Simulation summary

In2O3(111) (bixbyite, hydroxylated, bridging OH: 3.4 nm⁻²), surface In atom (bonded to 5 O, and to N of the adsorbate; 1.1 Å below the adsorbate-free surface's top heavy atom) beside the adsorbed product of the step O-Sn(NMe2)3* + H2O → O-Sn(NMe2)2(OH)* + HNMe2 (earlier: Sn(NMe2)4 binds at O-H and loses NMe2 as HNMe2), 0.56 nm⁻² coverage by PBEsol ΔSCF on r²SCAN+rVV10 geometries (remark: its lab check passed, but had no case like this; its calibration, in a metal, may not carry over; the product may have lower forms) -> core-level In 3d5/2 binding energy (from the vacuum level of the adsorbate-free surface, calibrated to one measured line) 448.27 eV
hydroxyl-terminated wurtzite ZnO(0001) with bridging OH at a surface density of 5.6 nm⁻², In atom (bonded to 2 O of the surface) of the adsorbed product of the step O-H* + InCp → O-In* + CpH, 0.92 nm⁻² coverage by HSE06 ΔSCF on r²SCAN+rVV10 geometries (remark: its lab check passed, but had no case like this; the slab has an unscreened polarization field; the slab's own field lowers the top's lines by roughly 0.2 eV against the substrate's; its calibration, in a metal, may not carry over; the product may have lower forms) -> core-level In 3d5/2 binding energy (from the vacuum level of the adsorbate-free surface, calibrated to one measured line) 447.75 eV